First-principles data

Calculations on FeZrSbO6 (P312, no. 149) with Boltzmann equation in r2SCAN (remark: without scattering by spins) yield a lattice thermal conductivity anisotropy ratio κ_max/κ_min at 300 K (BTE, r2SCAN) of 1.02, a lowest directional κ_L at 300 K (r2SCAN, phonon BTE) of 11.29 W m⁻¹ K⁻¹ and a κ_l,avg at T = 300 K (r²SCAN) of 11.36 W m⁻¹ K⁻¹. Calculations on GaTiO3 (P-3, no. 147) with Boltzmann equation in r2SCAN yield a lattice thermal conductivity anisotropy ratio κ_max/κ_min at 300 K (BTE, r2SCAN) of 1.33, a lowest directional κ_L at 300 K (r2SCAN, phonon BTE) of 11.34 W m⁻¹ K⁻¹, a mean phonon Γ/ω (r2SCAN, 300 K) of 2.9 % and an average κ_L at 300 K (BTE, r2SCAN) of 13.84 W m⁻¹ K⁻¹. With Boltzmann equation in r2SCAN, we obtain for Cu6ZnFe2Sn3S12 (I-4, no. 82) (remark: without scattering by spins) a lattice thermal conductivity anisotropy ratio κ_max/κ_min at 300 K (BTE, r2SCAN) of 1.15, a lowest directional κ_L at 300 K (r2SCAN, phonon BTE) of 7.08 W m⁻¹ K⁻¹ and a κ_l,avg at T = 300 K (r²SCAN) of 7.79 W m⁻¹ K⁻¹. With Boltzmann equation in r2SCAN, we obtain for Sc4InN3 (P63/mmc) (remark: without scattering by electrons; metallic, and in good metals electrons carry most of the heat; the lattice part leaves out scattering by electrons, so may be too high) a lattice thermal conductivity anisotropy ratio κ_max/κ_min at 300 K (BTE, r2SCAN) of 2.57, a lowest directional κ_L at 300 K (r2SCAN, phonon BTE) of 6.82 W m⁻¹ K⁻¹ and a κ_l,avg at T = 300 K (r²SCAN) of 13.96 W m⁻¹ K⁻¹. Calculations on Ga8BiAs7 (F-43m, no. 216) with Boltzmann equation in r2SCAN yield a lattice thermal conductivity anisotropy ratio κ_max/κ_min at 300 K (BTE, r2SCAN) of 1.00, a lowest directional κ_L at 300 K (r2SCAN, phonon BTE) of 18.58 W m⁻¹ K⁻¹, a r2SCAN Boltzmann-equation mean phonon linewidth relative to frequency at 300 K of 0.50 %, an average κ_L at 300 K (BTE, r2SCAN) of 18.58 W m⁻¹ K⁻¹ and an average lattice thermal conductivity at 300 K for a grain size of 20 nm (r2SCAN) of 3.99 W m⁻¹ K⁻¹. Calculations on zinc-blende gallium arsenide (F-43m, no. 216) with Boltzmann equation in r2SCAN yield a lattice thermal conductivity anisotropy ratio κ_max/κ_min at 300 K (BTE, r2SCAN) of 1.00, a lowest directional κ_L at 300 K (r2SCAN, phonon BTE) of 44.30 W m⁻¹ K⁻¹, a mean phonon Γ/ω (r2SCAN, 300 K) of 0.5 % and an average κ_L at 300 K (BTE, r2SCAN) of 44.30 W m⁻¹ K⁻¹. Measurements on GaAs (F-43m) find a thermal conductivity of 46 W/(m K) (typical value). Calculations on Er2AlS (Cmcm) with Boltzmann equation in r2SCAN (remark: without scattering by electrons; metallic, and in good metals electrons carry most of the heat; the lattice part leaves out scattering by electrons, so may be too high) yield a lattice thermal conductivity anisotropy ratio κ_max/κ_min at 300 K (BTE, r2SCAN) of 1.74, a lowest directional κ_L at 300 K (r2SCAN, phonon BTE) of 5.85 W m⁻¹ K⁻¹ and a κ_l,avg at T = 300 K (r²SCAN) of 8.25 W m⁻¹ K⁻¹. Calculations on Gd3MgO (Pm-3m, no. 221) with Boltzmann equation in r2SCAN (remark: without scattering by electrons or spins; metallic, and in good metals electrons carry most of the heat; the lattice part leaves out scattering by electrons, so may be too high) yield a lattice thermal conductivity anisotropy ratio κ_max/κ_min at 300 K (BTE, r2SCAN) of 1.00, a lowest directional κ_L at 300 K (r2SCAN, phonon BTE) of 7.35 W m⁻¹ K⁻¹ and a κ_l,avg at T = 300 K (r²SCAN) of 7.35 W m⁻¹ K⁻¹. Calculations on Mg2HgTe3 (Cc, no. 9) with Boltzmann equation in r2SCAN+rVV10 yield a lattice thermal conductivity anisotropy ratio κ_max/κ_min at 300 K (BTE, r2SCAN) of 1.21, a lowest directional κ_L at 300 K (r2SCAN, phonon BTE) of 1.06 W m⁻¹ K⁻¹, a r2SCAN Boltzmann-equation mean phonon linewidth relative to frequency at 300 K of 2.90 % and a mean phonon thermal conductivity κ_ph at 300 K calculated using r2SCAN with van der Waals corrections of 1.2 W m⁻¹ K⁻¹. Calculations on ordered CuIn0.5Al0.5Se2 (I-4, no. 82) with Boltzmann equation in r2SCAN yield a lattice thermal conductivity anisotropy ratio κ_max/κ_min at 300 K (BTE, r2SCAN) of 1.03, a lowest directional κ_L at 300 K (r2SCAN, phonon BTE) of 5.07 W m⁻¹ K⁻¹, a mean phonon Γ/ω (r2SCAN, 300 K) of 2.4 % and an average κ_L at 300 K (BTE, r2SCAN) of 5.12 W m⁻¹ K⁻¹. With Boltzmann equation in r2SCAN, we obtain for CeSc3(BO3)4 (R32) (remark: without scattering by spins) a lattice thermal conductivity anisotropy ratio κ_max/κ_min at 300 K (BTE, r2SCAN) of 1.05, a lowest directional κ_L at 300 K (r2SCAN, phonon BTE) of 2.35 W m⁻¹ K⁻¹ and an average κ_L at 300 K (BTE, r2SCAN) of 2.39 W m⁻¹ K⁻¹. Calculations on AgHg2InTe4 (I-42m, no. 121) with Boltzmann equation in r2SCAN (remark: without scattering by electrons) yield a lattice thermal conductivity anisotropy ratio κ_max/κ_min at 300 K (BTE, r2SCAN) of 1.08, a lowest directional κ_L at 300 K (r2SCAN, phonon BTE) of 0.78 W m⁻¹ K⁻¹ and an average κ_L at 300 K (BTE, r2SCAN) of 0.82 W m⁻¹ K⁻¹.